DFT results

Ba2 Ru1 Se6 Sr1 (R3̄) by PBEsol+DMFT => maximum PM-phase persistent d-shell moment 1.969 μ_B, largest unscreened (instantaneous) d-shell local moment 2.384 μ_B
Au2 Bi1 Cu2 Sn1 (Cmmm) by PBEsol (remark: doubtful) => energy per atom referenced to the I4mm atomic arrangement -7.648 meV atom⁻¹
Fe1 Pd1 Zr2 (P4/mmm), ↑↑ spin arrangement by LDA (remark: doubtful) => net magnetization 0.15 μB per atom
Cu1 Hf6 Te2 (P6̄2m) by r2SCAN+SOC (remark: doubtful: it includes the strain energy of another functional's geometry) => formation energy per atom -0.41 eV/atom
Pd1 S6 Ta2 (C2/m), ε_biax = +1.5% in the (001) plane, all other strains zero by r2SCAN+D3(BJ) => mean NN distance 2.405 angstrom, minimum first-shell distance around Ta 2.490 angstrom, longest Ta–X distance (X = first-shell neighbor) 2.600 angstrom
C₆H₄F₄Br₂N₂ (P1̄) by r2SCAN+D3(BJ)-ATM => theoretical E_g^dir 3.535 eV
Co3 Mn5 Nb3 Zn1 (P3m1), uniaxial strain ∥ [0001]: +0.75% by PBEsol => average strain perpendicular to the loading direction -0.225 %
Pd4Ag5 (Immm), -3% biaxial strain in the (100) plane by HSE06 => volume per atom 16.0 A^3/atom